DFT results

Within DFT-PBEsol, neutral Ga_Zr (site 2 of 2) in ZrCuGa intermetallic (space group P6̄m2) (36-atom cell) is found to have a N(E) within ~0.4 eV of EF of 0.502 states/eV per atom.
Within DFT-PBEsol, TiW₅AlCu intermetallic (space group Pmm2) is found to have a N(E) within ~0.4 eV of EF of 0.880 states/eV per atom and a formation energy referenced to the P4̄m2 phases of TiW₅Al₂ and TiW₅Cu₂ of 18.36 meV/atom.
As_Sn in Ag₂Sn intermetallic (space group C2/m) (1 in 12) was studied in r2SCAN+D3(BJ)-ATM, where its N(E) within ~0.4 eV of EF equals 0.305 states/eV per atom.
TiPd₄Au₃ intermetallic (space group C2/m) was studied in DFT-HSE06, where its N(E) within ~0.4 eV of EF equals 0.386 states/eV per atom.
strontium magnesium gallium germanide (SrMgGaGe₂) (space group I4̄m2) was studied in mBEEF, where its N(E) within ~0.4 eV of EF equals 0.321 states/eV per atom.
Within HSE12, Ag₂In₅ intermetallic (space group I4/mmm) is found to have a N(E) within ~0.4 eV of EF of 0.336 states/eV per atom.
Within HSEsol, Sn substituting for Mg in MgMnP (space group P4/nmm) (1 in 8) is found to have a N(E) within ~0.4 eV of EF of 0.211 states/eV per atom, a spin polarization near EF of -68.99 %, a total magnetization of the cell of 31.99 μ_B and a largest on-site spin moment of 3.940 μ_B.
Neutral v_Ti in TiAgAl₂ intermetallic (space group I4̄m2) (36-atom cell) was studied in r2SCAN+D3(BJ)-ATM, where its N(E) within ~0.4 eV of EF equals 0.725 states/eV per atom.
A neutral As vacancy in Ca2Rh3As (space group R-3m) (24-atom cell) was studied in DFT-PBEsol, where its N(E) within ~0.4 eV of EF equals 0.611 states/eV per atom.
Within DFT-r2SCAN, Ca_La in rhombohedral LaFeO₃ (12.5% Ca) is found to have a N(E) within ~0.4 eV of EF of 0.220 states/eV per atom, a spin polarization near EF of -11.73 %, a total magnetization of the cell of 38.23 μ_B and a largest on-site spin moment of 3.936 μ_B.
Au substituting for Cu (site 2 of 3) in MoCu5 (space group P4/mmm) (1 in 45) was studied in SG4 (remark: doubtful), where its N(E) within ~0.4 eV of EF equals 0.478 states/eV per atom.
Within HISS, In_Ag in LaPd₄Ag₂ intermetallic (space group I4/mmm) (1 in 8) is found to have a N(E) within ~0.4 eV of EF of 0.268 states/eV per atom.
Within DFT-HSE06, Zr_Al in PdAl₂ intermetallic (space group Fm3̄m) (1 in 16) is found to have a N(E) within ~0.4 eV of EF of 0.369 states/eV per atom.
Pb_Co in L12 VCo₃ (1 in 24) was studied in rev-vdW-DF2, where its N(E) within ~0.4 eV of EF equals 0.990 states/eV per atom.
Ba₂SnIn intermetallic (space group Cm) was studied in DFT-PBEsol, where its N(E) within ~0.4 eV of EF equals 0.654 states/eV per atom.
RhNiCu₂ intermetallic (space group I4̄m2) was studied in DFT-r2SCAN, where its N(E) within ~0.4 eV of EF equals 0.821 states/eV per atom, its spin polarization near EF equals -45.88 % and its largest on-site spin moment equals 0.813 μ_B.